r2SCAN gives LaN3W (P4mm, tetragonal) an orbital-resolved DOS at E_F for La 5d (eV⁻¹ per La atom) of 0.020, an orbital-resolved DOS at E_F for La 4f (eV⁻¹ per La atom) of 0.016, an orbital-resolved DOS at E_F for W 5d (eV⁻¹ per W atom) of 0.040 and an orbital-resolved DOS at E_F for N 2p (eV⁻¹ per N atom) of 0.072.

r2SCAN gives LaNiPt2 (R-3m, rhombohedral) an orbital-resolved DOS at E_F for La 5d (eV⁻¹ per La atom) of 0.51, an orbital-resolved DOS at E_F for La 4f (eV⁻¹ per La atom) of 0.066, an orbital-resolved DOS at E_F for Ni 3d (eV⁻¹ per Ni atom) of 0.61 and an orbital-resolved DOS at E_F for Pt 5d (eV⁻¹ per Pt atom) of 0.29.

r2SCAN predicts that KCuPaS4 (P21/m) has an orbital-resolved DOS at E_F for Cu 3d (eV⁻¹ per Cu atom) of 0.10, an orbital-resolved DOS at E_F for Pa 6d (eV⁻¹ per Pa atom) of 0.025, an orbital-resolved DOS at E_F for Pa 5f (eV⁻¹ per Pa atom) of 0.22 and an orbital-resolved DOS at E_F for S 3p (eV⁻¹ per S atom) of 0.097.

r2SCAN gives BiMn2Pt9 (P4/mmm, tetragonal) an orbital-resolved DOS at E_F for Mn 3d (eV⁻¹ per Mn atom) of 0.19, an orbital-resolved DOS at E_F for Pt 5d (eV⁻¹ per Pt atom) of 0.67, an orbital-resolved DOS at E_F for Bi 6s (eV⁻¹ per Bi atom) of 0.024 and an orbital-resolved DOS at E_F for Bi 6p (eV⁻¹ per Bi atom) of 0.18.

r2SCAN gives IrPdS4V (Imma, orthorhombic) an orbital-resolved DOS at E_F for Pd 4d (eV⁻¹ per Pd atom) of 0.75, an orbital-resolved DOS at E_F for Ir 5d (eV⁻¹ per Ir atom) of 0.43, an orbital-resolved DOS at E_F for V 3d (eV⁻¹ per V atom) of 0.86 and an orbital-resolved DOS at E_F for S 3p (eV⁻¹ per S atom) of 0.36.

r2SCAN gives Ga8RhZr2 (P4/mmm, tetragonal) an orbital-resolved DOS at E_F for Zr 4d (eV⁻¹ per Zr atom) of 0.53, an orbital-resolved DOS at E_F for Rh 4d (eV⁻¹ per Rh atom) of 0.30, an orbital-resolved DOS at E_F for Ga 4s (eV⁻¹ per Ga atom) of 0.078 and an orbital-resolved DOS at E_F for Ga 4p (eV⁻¹ per Ga atom) of 0.20.

r2SCAN predicts that BIr6Mn2 (Fm-3m, cubic) has an orbital-resolved DOS at E_F for Mn 3d (eV⁻¹ per Mn atom) of 0.47, an orbital-resolved DOS at E_F for Ir 5d (eV⁻¹ per Ir atom) of 0.72 and an orbital-resolved DOS at E_F for B 2p (eV⁻¹ per B atom) of 0.18.

r2SCAN gives Ni5GaSb (P4/mmm) an orbital-resolved DOS at E_F for Ni 3d (eV⁻¹ per Ni atom) of 0.38, an orbital-resolved DOS at E_F for Ga 4s (eV⁻¹ per Ga atom) of 0.022, an orbital-resolved DOS at E_F for Ga 4p (eV⁻¹ per Ga atom) of 0.15, an orbital-resolved DOS at E_F for Sb 5s (eV⁻¹ per Sb atom) of 0.013 and an orbital-resolved DOS at E_F for Sb 5p (eV⁻¹ per Sb atom) of 0.19.

r2SCAN predicts that Al2Ta2Ti3 (R-3m, rhombohedral) has an orbital-resolved DOS at E_F for Ti 3d (eV⁻¹ per Ti atom) of 1.16, an orbital-resolved DOS at E_F for Ta 5d (eV⁻¹ per Ta atom) of 0.80 and an orbital-resolved DOS at E_F for Al 3p (eV⁻¹ per Al atom) of 0.20.

r2SCAN predicts that AuGeU (P6_3/mmc, hexagonal) has an orbital-resolved DOS at E_F for U 6d (eV⁻¹ per U atom) of 0.85, an orbital-resolved DOS at E_F for U 5f (eV⁻¹ per U atom) of 1.24, an orbital-resolved DOS at E_F for Au 5d (eV⁻¹ per Au atom) of 0.13, an orbital-resolved DOS at E_F for Ge 4s (eV⁻¹ per Ge atom) of 0.017 and an orbital-resolved DOS at E_F for Ge 4p (eV⁻¹ per Ge atom) of 0.26.

r2SCAN predicts that AuCoMn2 (P4/mmm, tetragonal) has an orbital-resolved DOS at E_F for Mn 3d (eV⁻¹ per Mn atom) of 0.19, an orbital-resolved DOS at E_F for Co 3d (eV⁻¹ per Co atom) of 0.21 and an orbital-resolved DOS at E_F for Au 5d (eV⁻¹ per Au atom) of 0.065.

r2SCAN gives NaPb2OsO6 (P21/c) an orbital-resolved DOS at E_F for Pb 6s (eV⁻¹ per Pb atom) of 0.025, an orbital-resolved DOS at E_F for Pb 6p (eV⁻¹ per Pb atom) of 0.12, an orbital-resolved DOS at E_F for Os 5d (eV⁻¹ per Os atom) of 1.27 and an orbital-resolved DOS at E_F for O 2p (eV⁻¹ per O atom) of 0.20.

r2SCAN predicts that C2NbP2V3 (P3m1, trigonal) has an orbital-resolved DOS at E_F for Nb 4d (eV⁻¹ per Nb atom) of 0.42, an orbital-resolved DOS at E_F for V 3d (eV⁻¹ per V atom) of 0.76, an orbital-resolved DOS at E_F for C 2p (eV⁻¹ per C atom) of 0.072 and an orbital-resolved DOS at E_F for P 3p (eV⁻¹ per P atom) of 0.097.

r2SCAN predicts that Ag4AlCa2Ga3 (P-4m2, tetragonal) has an orbital-resolved DOS at E_F for Ca 3d (eV⁻¹ per Ca atom) of 0.47, an orbital-resolved DOS at E_F for Ag 4d (eV⁻¹ per Ag atom) of 0.079, an orbital-resolved DOS at E_F for Ga 4s (eV⁻¹ per Ga atom) of 0.050, an orbital-resolved DOS at E_F for Ga 4p (eV⁻¹ per Ga atom) of 0.73 and an orbital-resolved DOS at E_F for Al 3p (eV⁻¹ per Al atom) of 0.47.

r2SCAN+rVV10 predicts that PbSe4Sn3 (Cmmm, orthorhombic) has an orbital-resolved DOS at E_F for Pb 6s (eV⁻¹ per Pb atom) of 0.002, an orbital-resolved DOS at E_F for Pb 6p (eV⁻¹ per Pb atom) of 0.007, an orbital-resolved DOS at E_F for Sn 5s (eV⁻¹ per Sn atom) of 0.004, an orbital-resolved DOS at E_F for Sn 5p (eV⁻¹ per Sn atom) of 0.014 and an orbital-resolved DOS at E_F for Se 4p (eV⁻¹ per Se atom) of 0.006.

r2SCAN predicts that Ge2OSc2Y2 (I4/mmm, tetragonal) has an orbital-resolved DOS at E_F for Y 4d (eV⁻¹ per Y atom) of 0.45, an orbital-resolved DOS at E_F for Sc 3d (eV⁻¹ per Sc atom) of 0.57, an orbital-resolved DOS at E_F for Ge 4s (eV⁻¹ per Ge atom) of 0.005, an orbital-resolved DOS at E_F for Ge 4p (eV⁻¹ per Ge atom) of 0.14 and an orbital-resolved DOS at E_F for O 2p (eV⁻¹ per O atom) of 0.032.

r2SCAN predicts that Co3Sc4Zn (P4/mmm, tetragonal) has an orbital-resolved DOS at E_F for Sc 3d (eV⁻¹ per Sc atom) of 0.54, an orbital-resolved DOS at E_F for Co 3d (eV⁻¹ per Co atom) of 0.31 and an orbital-resolved DOS at E_F for Zn 3d (eV⁻¹ per Zn atom) of 0.020.

r2SCAN predicts that AsNiTa (Pnma, orthorhombic) has an orbital-resolved DOS at E_F for Ta 5d (eV⁻¹ per Ta atom) of 0.19, an orbital-resolved DOS at E_F for Ni 3d (eV⁻¹ per Ni atom) of 0.11, an orbital-resolved DOS at E_F for As 4s (eV⁻¹ per As atom) of 0.004 and an orbital-resolved DOS at E_F for As 4p (eV⁻¹ per As atom) of 0.037.

r2SCAN predicts that Ag6F12Mg (R-3, rhombohedral) has an orbital-resolved DOS at E_F for Ag 4d (eV⁻¹ per Ag atom) of 0.70 and an orbital-resolved DOS at E_F for F 2p (eV⁻¹ per F atom) of 0.17.

r2SCAN gives PtRuSc2 (P4/mmm, tetragonal) an orbital-resolved DOS at E_F for Sc 3d (eV⁻¹ per Sc atom) of 0.20, an orbital-resolved DOS at E_F for Ru 4d (eV⁻¹ per Ru atom) of 0.13 and an orbital-resolved DOS at E_F for Pt 5d (eV⁻¹ per Pt atom) of 0.093.

r2SCAN predicts that GeRu2V2 (R-3m, rhombohedral) has an orbital-resolved DOS at E_F for V 3d (eV⁻¹ per V atom) of 0.64, an orbital-resolved DOS at E_F for Ru 4d (eV⁻¹ per Ru atom) of 0.41, an orbital-resolved DOS at E_F for Ge 4s (eV⁻¹ per Ge atom) of 0.011 and an orbital-resolved DOS at E_F for Ge 4p (eV⁻¹ per Ge atom) of 0.033.

r2SCAN predicts that BaMg2ZnGa (I4mm) has an orbital-resolved DOS at E_F for Ba 5d (eV⁻¹ per Ba atom) of 0.97, an orbital-resolved DOS at E_F for Zn 3d (eV⁻¹ per Zn atom) of 0.007, an orbital-resolved DOS at E_F for Ga 4s (eV⁻¹ per Ga atom) of 0.043 and an orbital-resolved DOS at E_F for Ga 4p (eV⁻¹ per Ga atom) of 0.77.

r2SCAN+rVV10 gives BiGeLa4S2 (P2/m, monoclinic) an orbital-resolved DOS at E_F for S 3p (eV⁻¹ per S atom) of 0.045.

r2SCAN gives AsRh2Sn (Pmn2_1, orthorhombic) an orbital-resolved DOS at E_F for Rh 4d (eV⁻¹ per Rh atom) of 0.22, an orbital-resolved DOS at E_F for Sn 5s (eV⁻¹ per Sn atom) of 0.020, an orbital-resolved DOS at E_F for Sn 5p (eV⁻¹ per Sn atom) of 0.10, an orbital-resolved DOS at E_F for As 4s (eV⁻¹ per As atom) of 0.026 and an orbital-resolved DOS at E_F for As 4p (eV⁻¹ per As atom) of 0.15.